Computed values

[the RPA on a reaction (on r2SCAN's orbitals)] HfMg2Se4 (Cmmm), reaction: release_Se: reaction energy ΔE_r for liberating Se(s) at the RPA level = 1.64 eV per Se atom
[the RPA on a reaction (on r2SCAN's orbitals)] CdAg2SiTe2Se2 (C2): reaction energy ΔE_r for liberating Se(s) at the RPA level = 0.56 eV per Se atom
[the RPA on a reaction (on r2SCAN's orbitals)] beta-indium monoselenide: reaction energy ΔE_r for liberating Se(s) at the RPA level = 1.24 eV per Se atom
[the RPA on a reaction (on r2SCAN's orbitals)] zinc-blende cadmium selenide, reaction: release_Se: reaction energy ΔE_r for liberating Se(s) at the RPA level = 1.45 eV per Se atom